- Ca5Pd2Bi in I4/mcm: DFT-r2SCAN magnetic moment 0.0 μB per atom
- hexagonal HoAl$_{3}$C$_{3}$ in P6$_{3}$/mmc: DFT-r2SCAN (remark: 4f moments left out) magnetic moment 0.0 μB per atom